Vacancy-mediated cobalt diffusion in Ti [P63/mmc, hexagonal] (substitutional on the Ti site, paired with V_Ti) was studied in RPBE on r2SCAN geometries, where its local magnetic moment on Co in the most stable configuration equals 0.92 Bohr magnetons.
Co on Zn's site at the I1 stacking fault on (0001) in ZnO [P63mc] (charge 0) was studied in r²SCAN, where its m_Co at the fault-plane nearest site equals 2.61 Bohr magnetons and its magnetic moment of the cobalt atom at a site remote from the fault plane equals 2.61 Bohr magnetons.